Simulation summary

Calculations on a neutral fluorine vacancy (V_F) in AgF2H (space group R-3m, rhombohedral) (32-atom cell) with mBJ yield a net magnetic moment of the simulation cell (spin only) of 1 μB and a highest spin magnetic moment among all atomic sites of 0.052 μB.

With r2SCAN+SOC, we obtain for substitutional bismuth on the tin site (Bi_Sn) (site 1 of 2) in a sheet of Sn3Se4 (tin selenide) (1 in 12) (remark: doubtful: the cells may differ in a second way, such as a distortion that only some of them made, so their differences needn't come from the stated change) a work function φ of 5.18 eV.

Calculations on Al substituting for Hf in rock-salt HfC (space group Fm-3m) (1 in 16) with PBEsol yield an average DOS within approximately ±0.4 eV of the Fermi level of 0.191 states/eV per atom.

With PBEsol, we obtain for a neutral molybdenum vacancy (Vac_Mo) in V-Mo compound VMo2 (space group I4/mmm, tetragonal) (27-atom cell) an average DOS within approximately ±0.4 eV of the Fermi level of 0.769 states/eV per atom.

Calculations on LaNiP (lanthanum nickel phosphide) (space group P63/mmc, hexagonal) with PBEsol yield an average DOS within approximately ±0.4 eV of the Fermi level of 0.587 states/eV per atom.

Calculations on Al substituting for B in Tl3BS3 (space group P21/m) (1 in 4) with AK13 yield a calculated widest band gap in the vicinity of the Fermi level of 2.280 eV and a calculated gap between the highest occupied and lowest unoccupied levels of 2.280 eV.

Calculations on substitutional lithium on the zinc site (Li_Zn) (site 1 of 5) in Mg3Zn5Se4Te4 (space group Pm, monoclinic) (1 in 10) with HSE06 (remark: doubtful: it includes the strain energy of another functional's geometry) yield a substitutional energy of 0.41 eV.

Calculations on the (110) surface of ScAgZnAl (space group F-43m) (9.1 Å film) with rVV10 (remark: doubtful: it includes the strain energy of another functional's geometry) yield a surface energy γ of 1.21 J m-2.